Simulation summary

| Formula | System | Functional | Remark | Piezoelectric coupling coefficient k_t^2 [%] |
|---|---|---|---|---|
| In-substituted wurtzite Al0.67Sc0.33N (2.08% cation-site substitution) | zero external stress, random alloy modelled by one Al31Sc16InN48 SQS | GGA-PBEsol | the same calculation in r2SCAN+rVV10 missed its lab check | 23.4 |